| Formula | Space group | Functional | Result |
|---|---|---|---|
| GdRbTeS | R3m | r2SCAN+rVV10 | mean Bader charge (Rb) 0.78 e; mean Bader charge (Gd) 1.85 e; mean Bader charge (Te) -1.24 e; mean Bader charge (S) -1.39 e |
| La3AsNS | P21/m | r2SCAN+rVV10 | permittivity at 633 nm (ε1) 6.8; permittivity at 633 nm (ε2) 3.8 |
| C$_{12}$H$_{6}$F$_{6}$N$_{2}$O | C2/c | r2SCAN+rVV10 | electrons per atom (filled shells, C 2p) 2.4; band centre from the valence band top (filled shells, C 2p) -5.17 eV; electrons per atom (filled shells, H 1s) 0.7; band centre from the valence band top (filled shells, H 1s) -5.67 eV; electrons per atom (filled shells, O 2p) 4.3; band centre from the valence band top (filled shells, O 2p) -4.69 eV |
| NaLi3Ru2O6 | C2/m | r2SCAN | electrons per atom (filled shells, Ru 4d) 5.9; band centre from the Fermi level (filled shells, Ru 4d) -4.11 eV; electrons per atom (filled shells, O 2p) 5.0; band centre from the Fermi level (filled shells, O 2p) -4.51 eV |
| beta-AuSe | C2/m | r2SCAN | mean interband ε2 from 800 to 2500 nm 5.0 |
| Ta$_{2}$TiIn$_{2}$S$_{6}$ | C2/m | r2SCAN | plasma frequency 2.37 eV; rms Fermi velocity 3.84 ×10⁵ m/s; resistivity times mean free path 36.4 ×10⁻¹⁶ Ω m²; lowest plasma frequency 1.62 eV; highest plasma frequency 3.34 eV; resistivity times mean free path along best axis 21.1 ×10⁻¹⁶ Ω m² |
| MoAlSr$_{4}$O$_{8}$ | Cmmm | r2SCAN+U | electron mass (along a) 0.72 m_e; electron mass (along c) 1.1 m_e |
| MgHfAuIn | P4mm | r2SCAN | permittivity at 633 nm (ε1) -3.0; permittivity at 633 nm (ε2) 22 |
| Co$_{3}$Fe$_{5}$ | P4/mmm | r2SCAN | elastic constant (C11) 304 GPa; elastic constant (C12) 140 GPa; elastic constant (C13) 150 GPa; elastic constant (C33) 326 GPa; elastic constant (C44) 144 GPa; elastic constant (C66) 133 GPa |
| ScTa2Ru3 | P4/mmm | r2SCAN | bulk modulus 219 GPa |
| AlAuPt$_{2}$ | P4/mmm | r2SCAN | shear modulus 55.4 GPa; Young's modulus 152 GPa; Poisson ratio 0.37; density 16.7 g/cm³; hydrostatic bulk modulus 199 GPa; universal anisotropy index 0.33 |
| Bi$_{2}$RhBa | Cmcm | r2SCAN+rVV10 | wavelength (dip in reflectance) 410 nm; reflectance (dip in reflectance) 35 % |